DFT results

Compound	Space group	Theory	Refractive index in the long-wavelength limit	High-frequency relative permittivity	n(589 nm)	Long-wavelength Δn	Refractive-index anisotropy at 589 nm	ν_d
monoclinic Li6NICl2	C2/m, No. 12	r2SCAN shifted to the HSE06 gap	1.80	3.26	1.86	0.049	0.057	20